Computed values

[HSE06] Sr₂GeO₄ (space group P2₁/m): calculated smallest direct gap = 5.349 eV
[PBEsol] chalcopyrite CuBS₂, ε = +4.5% along [001], all other strain components zero: energy relative to the unstrained cell = 14.76 meV/atom, uniaxial stress, positive in tension = 7.650 GPa